First-principles data

According to r²SCAN+U+rVV10 shifted to the HSE06 gap, TlMnPdCl6 in P1 has a long-wavelength refractive index of 2.11, a high-frequency dielectric constant ε_∞ of 4.47, a RI at 589 nm of 1.87, a Δn (long-wavelength limit) of 0.434, a double refraction for 589 nm light of 0.315 and a lowest photon energy with direct absorption coefficient α_dir ≥ 1 μm⁻¹ of 1.67 eV.
According to r²SCAN+U+rVV10 shifted to the HSE06 gap, Na2Mn2(C2O4)3·2H2O in P21/c has a long-wavelength refractive index of 1.58, a high-frequency dielectric constant ε_∞ of 2.49, a RI at 589 nm of 1.60, a Δn (long-wavelength limit) of 0.131, a double refraction for 589 nm light of 0.141 and a V_d of 43.
At the r²SCAN+rVV10 shifted to the HSE06 gap level, C34H18O2 in C2 shows a long-wavelength refractive index of 2.02, a high-frequency dielectric constant ε_∞ of 4.06, a RI at 589 nm of 2.19, a Δn (long-wavelength limit) of 0.365, a double refraction for 589 nm light of 0.485 and a lowest photon energy with direct absorption coefficient α_dir ≥ 1 μm⁻¹ of 2.60 eV.
At the r²SCAN shifted to the HSE06 gap level, Y6NpO12 in R-3 shows a long-wavelength refractive index of 1.97, a high-frequency dielectric constant ε_∞ of 3.88, a RI at 589 nm of 2.01, a Δn (long-wavelength limit) of 0.052, a double refraction for 589 nm light of 0.056 and a V_d of 36.
According to r²SCAN+rVV10 shifted to the HSE06 gap, KSr2LaSe4 in P2/m has a long-wavelength refractive index of 2.26, a high-frequency dielectric constant ε_∞ of 5.10, a RI at 589 nm of 2.41, a Δn (long-wavelength limit) of 0.086, a double refraction for 589 nm light of 0.115 and a lowest photon energy with direct absorption coefficient α_dir ≥ 1 μm⁻¹ of 3.16 eV.
According to r²SCAN shifted to the HSE06 gap, Ag2CrO5 in C2/c has a long-wavelength refractive index of 3.72, a high-frequency dielectric constant ε_∞ of 13.8, a RI at 589 nm of 2.67, a Δn (long-wavelength limit) of 1.695, a double refraction for 589 nm light of 0.157 and a lowest photon energy with direct absorption coefficient α_dir ≥ 1 μm⁻¹ of 0.85 eV.
According to r²SCAN+rVV10 shifted to the HSE06 gap, Cs2NbSeBr5 in I4mm has a long-wavelength refractive index of 2.12, a high-frequency dielectric constant ε_∞ of 4.50, a RI at 589 nm of 2.30, a Δn (long-wavelength limit) of 0.187, a double refraction for 589 nm light of 0.274 and a lowest photon energy with direct absorption coefficient α_dir ≥ 1 μm⁻¹ of 2.73 eV.
According to r²SCAN+rVV10 shifted to the HSE06 gap, C10H17BN4O5 in P21 has a long-wavelength refractive index of 1.67, a high-frequency dielectric constant ε_∞ of 2.78, a RI at 589 nm of 1.69, a Δn (long-wavelength limit) of 0.184, a double refraction for 589 nm light of 0.214 and a V_d of 32.
At the r²SCAN shifted to the HSE06 gap level, NaRa2NpO6 in Fm-3m shows a long-wavelength refractive index of 1.99, a high-frequency dielectric constant ε_∞ of 3.97, a RI at 589 nm of 2.04, a V_d of 25, a lowest photon energy with direct absorption coefficient α_dir ≥ 1 μm⁻¹ of 3.75 eV and a computed absorption threshold measured from the band-gap energy of 0.65 eV.
According to r²SCAN+rVV10 shifted to the HSE06 gap, K2Cr2SiSe6 in C2/m has a long-wavelength refractive index of 2.65, a high-frequency dielectric constant ε_∞ of 7.05, a RI at 589 nm of 3.10, a Δn (long-wavelength limit) of 0.362, a double refraction for 589 nm light of 0.721 and a lowest photon energy with direct absorption coefficient α_dir ≥ 1 μm⁻¹ of 2.25 eV.
At the r²SCAN shifted to the HSE06 gap level, CsRb2NpF6 in C2/m shows a long-wavelength refractive index of 1.46, a high-frequency dielectric constant ε_∞ of 2.14, a RI at 589 nm of 1.48, a Δn (long-wavelength limit) of 0.023, a double refraction for 589 nm light of 0.043 and a lowest photon energy with direct absorption coefficient α_dir ≥ 1 μm⁻¹ of 4.39 eV.
According to r²SCAN+U shifted to the HSE06 gap, Gd2Mn2O7 in Fd-3m has a long-wavelength refractive index of 2.48, a high-frequency dielectric constant ε_∞ of 6.14, a RI at 589 nm of 2.69, a lowest photon energy with direct absorption coefficient α_dir ≥ 1 μm⁻¹ of 2.70 eV, a computed absorption threshold measured from the band-gap energy of 0.29 eV and a lowest photon energy with direct absorption coefficient α_dir ≥ 10 μm⁻¹ of 2.99 eV.